Simulation summary

## acetylacetone (enol) adsorbed on chlorinated monoclinic HfO2(-111), with 2.3 terminal Cl and 6.9 bridging Cl per nm², molecularly adsorbed at 0.76 per nm²
r²SCAN+rVV10 results
adsorbate net charge from Bader analysis: 0.00 e
change in vacuum level on adsorption: -0.49 eV

## pyridine adsorbed on Si(110), with one H on each top Si atom, molecularly adsorbed at 0.80 per nm²
HSE06-D3//r²SCAN+rVV10 results
remark: not checked against measurements
electronic adsorption energy ΔE_ads, exothermic negative: -0.43 eV

## La-doped wurtzite AlN with La on 8.33% of cation sites, (0001)-oriented film at 0% biaxial strain, single Al44La4N48 special quasirandom structure, monodomain
LDA results
remark: not checked against measurements
stress-form piezoelectric constant (e33): 1.68 C m⁻²
stress-form piezoelectric constant (e31): -0.66 C m⁻²
stress-form piezoelectric constant (e15): -0.50 C m⁻²
effective piezoelectric stress coefficient e31,f of a clamped film: -1.24 C m⁻²

## beta-silicon nitride (P63/m), interstitial Fe atom, orientation-averaged, defect charge +1, spin moment 3 μB, neglecting scattering by free electrons and holes
PBEsol (partly with r²SCAN force constants) + T-matrix and Boltzmann transport results
remark: the same calculation in r2SCAN missed its lab check on dopants that give free carriers; the defect's scattering is probably a little low; leaves out scattering by the defect's spin or reorientation; this method makes the pure crystal's conductivity far too high; a defect's relative effect may be much too large
defect concentration at which κ_latt(300 K) is 10% below its defect-free value: 1.4e+19 per cm³
defect concentration at which κ_latt(300 K) is 50% below its defect-free value: 3.3e+20 per cm³

## the gas-phase dissociative electron attachment e⁻ + Mo(NtBu)H → Mo(NtBu)⁻ + H
r²SCAN-D4//ωB97X-D3(BJ) results
remark: not checked against measurements
thermodynamic threshold (T = 0 K): 2.35 eV

## amorphous indium gallium zinc oxide with an atomic ratio of In:Ga:Zn = 1:1:4, quenched structure 1, no defects
r²SCAN ΔSCF results
remark: such values missed their lab check; a learned potential made the glass
change in mean BE(O 1s) − mean BE(In 3d) vs. crystalline In2O3: 0.14 eV
change in the mean core-level separation Eb(O 1s) − Eb(Ga 2p) compared with the β-Ga2O3 crystal: -0.17 eV
change in mean BE(O 1s) − mean BE(Zn 2p) vs. crystalline ZnO: -0.37 eV

## low-density amorphous InGaZnO4 (5.53 g/cm³), O atom (bonded to 2 In and 1 Zn; 1.51 Å from the defect) at interstitial H (charge +1; as a hydroxyl; nearest metals Ga at 2.3 Å, Ga at 2.3 Å, Zn at 2.5 Å, In at 2.9 Å and In at 3.0 Å)
r2SCAN results
remark: such values missed their lab check; a learned potential made the glass; includes a lasting rearrangement of the glass
NQCC C_Q for ¹⁷O: 3.09 MHz
EFG tensor asymmetry: 0.53

## pristine TiN (100) facet, C atom (bonded to 2 O and C) of intact adsorbed acetic acid, coverage = 0.86/nm2
PBEsol ΔSCF on r²SCAN+rVV10 geometries results
remark: not checked against measurements
vacuum-referenced C 1s binding-energy shift (work function of the adsorbate-free surface added) vs. gas-phase AcOH (C bonded to 2 O and C): -4.58 eV

## adsorbate-free Ir(111), surface Ir atom (bonded to 9 Ir, and to Mo of the adsorbate; 0.1 Å above the adsorbate-free surface's top heavy atom; one of 2 alike) beside the adsorbed product of the step MoO2Cl* → MoO2* + Cl* (earlier: MoO2Cl2 dissociates at its bond to Cl), coverage = 0.98/nm2
RPBE ΔSCF on r²SCAN+rVV10 geometries results
remark: its lab check passed, but had no case like this; the product may have lower forms
iridium 4f7/2 electron binding energy below the Fermi level after calibration against a single experimental peak: 60.52 eV
Ir 4f7/2 core-level shift with respect to the substrate line: -0.29 eV

## a Si dangling bond (backed by two Si and one O) with added H near the interface of HfO2 on Si(001), 0.5 Å into the Si from interface 1, the upper (001) face of Si against HfO2
HSE06 results
remark: one site in one model; a lower structure may be missing; this method missed its lab check
passivation energy relative to H2 molecules (negative if exothermic) with the Fermi level at Si midgap: -1.33 eV

## amorphous SiO2 with 4.1 OH/nm², reaction O-[C3H9Si]* + MoO2Cl2 → O-MoO2Cl* + [C3H9Si]Cl at a full inhibitor layer of (diethylamino)trimethylsilane (bound by SiMe3(NEt2) + H* → SiC3H9* + C4H11N; 2.8 per nm²), less one molecule per cell,, 1.45 nm² supercell
r²SCAN+rVV10 results
remark: one patch of a glass that a learned potential made; the slab has a lower form
atoms-in-molecules (AIM) charge of the reacting O atom at the transition state: -1.52 e
atoms-in-molecules (AIM) charge of the reacting Si atom at the transition state: 2.87 e
atoms-in-molecules (AIM) charge of the reacting Mo atom at the transition state: 2.60 e
atoms-in-molecules (AIM) charge of the reacting Cl atom at the transition state: -0.63 e

## dissociation of Ta(NH)F* into TaNF* and H* on N-terminated ε-TaN(10-11)
optB88-vdW//rev-vdW-DF2 results
remark: this method puts whole depositions too far uphill
reaction energy E_rxn, non-interacting separate adsorbates: -0.74 eV

## short-circuited Mo(110)/Pca2_1-Hf0.5Zr0.5O2(001)/Mo(110) heterostructure, 8 cation planes thick, ordered alloy, at -2% biaxial strain, bcc Mo strained to fit the film, abrupt single-domain model, polarization counted from cubic fluorite, planes counted from the interface that the polarization points away from
r²SCAN+rVV10 results
remark: not checked against measurements
cation ⟨q_Bader⟩ in cation layer 7: 2.66 e
cation ⟨q_Bader⟩ in cation layer 8: 2.29 e

## adsorbate-free wurtzite-type ZnO(10-10), surface Zn atom (bonded to 3 O, and to N of the adsorbate; 0.1 Å below the adsorbate-free surface's top heavy atom; one of 2 alike) beside the adsorbed product of the step Hf(NEtMe)4 → Hf(NEtMe)3* + NEtMe*, coverage = 0.75/nm2
r²SCAN ΔSCF on r²SCAN+rVV10 geometries results
remark: its lab check passed, but had no case like this; its calibration, in a metal, may not carry over; the product may have lower forms
binding energy Eb of the zinc 2p3/2 level with respect to the vacuum level of the surface without adsorbates (calibrated to one measured line): 1026.46 eV

## gaseous SiF(SH)⁺, doublet, cation of: fluoro(sulfanyl)silicon
ωB97X-D3(BJ) results
R_Si–F: 1.552 Å
R_Si–S: 2.050 Å
F–Si–S angle: 117 deg

## one Cl atom on free-standing monolayer h-BN with a divacancy, in its as-landed position
RPBE-D3(0) on r²SCAN+rVV10 geometries results
remark: bonds of the sheet break open
M_tot (spin): 1 Bohr magnetons